- normal Si-N bond in the near-interface region of the Si₃N₄/Si(001) stack, 1.8 Å into the amorphous Si3N4 from interface 1, total charge 0, reaction: among the atoms of Si-N + H2O, a step that breaks Si-N and O-H and forms Si-O and N-H: HISS (remark: one path at one site in one model; not checked against measurements) initial-state energy relative to the isolated neutral site and gas-phase H₂O 0.40 eV, final-state energy on the reaction path, measured from the unreacted neutral site and isolated H₂O 0.08 eV
- an O vacancy near the interface of SiO2 on the polar faces of GaN, 1.1 Å into the amorphous SiO2 from interface 2, the N face, (000-1), of GaN against SiO2, total charge 0, reaction: Si-Si + H2O → Si-OH + H-Si: HSE (remark: one path at one site in one model; the bonds that change differ from those named; not checked against measurements) initial-state energy relative to the isolated neutral site and gas-phase H₂O -0.16 eV, energy at the top of the minimum-energy path relative to the unreacted neutral site and isolated H₂O 1.95 eV, final-state energy on the reaction path, measured from the unreacted neutral site and isolated H₂O 0.21 eV
- regular Si-O bond near the interface of SiO₂-covered Si₀.₇₅Ge₀.₂₅(001) strained to the Si lattice constant, 0.8 Å into the amorphous SiO2 from interface 1, total charge 0, reaction: Si-O + H2O → Si-OH + H-O: HSE (remark: one path at one site in one model; the bonds that change differ from those named; not checked against measurements) initial-state energy relative to the isolated neutral site and gas-phase H₂O 0.02 eV, energy at the top of the minimum-energy path relative to the unreacted neutral site and isolated H₂O 2.06 eV, final-state energy on the reaction path, measured from the unreacted neutral site and isolated H₂O 1.56 eV